Simulation summary

Rb4CaCdSn2 (space group C2/m) was studied in SG4, where its V/N equals 44.4 Å3/atom.

the (101) BaMgAu surface (space group P4/nmm) (15.9 Å thick layer) was studied in HSE06 (remark: doubtful: it includes the strain energy of another functional's geometry), where its surface energy per unit area equals 0.60 J m⁻².

The (001) surface of MnAl2Ge (space group Cmcm) (7.9 Å film) was studied in HSE06 (remark: doubtful: it includes the strain energy of another functional's geometry), where its surface energy per unit area equals 1.40 J m⁻².

Within rev-vdW-DF2, Ta substituting for Mo in H2MoO3Cl2 (space group Pmn21) (1 in 4) is found to have an a of 9.083 Å, a length of lattice vector b of 3.868 Å, a c-axis length of 6.946 Å, an average nearest-neighbor distance at the 2-coordinate dopant site of 1.862 Å and a ΔV_atom/V_atom of 0.207 %.

ilmenite-type zinc metastannate was studied in PBEsol, where its V/N equals 11.5 Å3/atom.

Within PBEsol, Pd-site Li (LiPd) in MgRh2PdB (space group P2/m) (site fraction 1/6) is found to have an electronic DOS in a window of about ±0.4 eV centered on the Fermi energy of 0.703 states/eV per atom.

Within r²SCAN, In-site Ge (GeIn) in Mg2Ni3In3 (space group P6_3/mcm) (site fraction 1/12) is found to have an a of 7.475 Å, a c-axis length of 5.480 Å, an average nearest-neighbor distance at the 15-coordinate dopant site of 3.021 Å and a ΔV_atom/V_atom of -0.571 %.

The (110) surface of AgZnTe2 (space group I-42d) (6.6 Å film) was studied in r²SCAN, where its mean NN distance equals 2.621 Å, its vertical distance between the film's topmost and bottommost nuclei equals 5.198 Å and its smallest interatomic separation equals 2.581 Å.

PtB (platinum monoboride) (space group Fmmm) was studied in r²SCAN, where its electronic DOS in a window of about ±0.4 eV centered on the Fermi energy equals 0.110 states/eV per atom.

Within PBEsol, a (100) film of Ba2MgF6 (about 8 Å thick (on the ordered crystal's own axes)) is found to have an a of 4.017 Å, a length of lattice vector b of 16.30 Å, a mean NN distance of 2.194 Å and a geometric thickness (center to center of the outermost atoms) of 6.617 Å.

W substituting for Hf (3-fold site) in Sc2Hf3N4 (space group P-3m1) (1 in 12) was studied in HSE06, where its substitution energy equals 1.37 eV.

Se-site Sb (SbSe) (next to 3 Ta) in a sheet of TaMoSe4 (site fraction 1/24) was studied in r²SCAN+SOC, where its workfunction equals 5.34 eV.

A (100) slab of Sr2CeO4 (distrontium cerate) (space group Pbam) (9.1 Å thick layer) was studied in r²SCAN, where its surface energy per unit area equals 1.21 J m⁻².

the (100) MgMnBi2S4Br2 surface (space group C2/m) (12.5 Å thick layer) was studied in r²SCAN+rVV10 (remark: not the ground state), where its conduction band minimum below the vacuum level equals 3.93 eV.

the (010) CsInBr3 surface (space group P-1) (7.5 Å thick layer) was studied in r²SCAN, where its IP equals 5.90 eV.

Within PBEsol, SrCuAs (space group P-6m2) is found to have a V/N of 21.8 Å3/atom.